According to DFT-HSE06, a Bi-for-Si substitution (site 1 of 4) in TiSi2C3 (Cm) (on 1 of 16 sublattice sites) has a calculated largest spacing between adjacent energy levels near the Fermi level of 2.087 eV, a calculated energy of the lowest unoccupied state relative to the highest occupied state of 0.000 eV, a net μ_spin per cell of 1 Bohr magnetons and a maximum atom-resolved spin moment of 0.155 Bohr magnetons.
According to DFT-PBEsol, the (110) surface of zirconium rhodium nitride (Zr3RhN) (Cmcm) (slab thickness = 12.5 Å) has a specific surface energy of 2.16 J/m2.
At the PBEsol+D3(BJ) level, the (10-10) surface of Ga3Bi intermetallic (P6_3/mmc) (slab thickness = 5.7 Å) (remark: doubtful: it includes the strain energy of another functional's geometry) shows a specific surface energy of 0.80 J/m2.
At the DFT-HSE06 level, a P-for-O substitution (3-fold site) in RbH3O2 (Cc) (on 1 of 12 sublattice sites) shows a calculated largest spacing between adjacent energy levels near the Fermi level of 2.329 eV, a calculated energy of the lowest unoccupied state relative to the highest occupied state of 1.651 eV, a net μ_spin per cell of 1 Bohr magnetons and a maximum atom-resolved spin moment of 0.364 Bohr magnetons.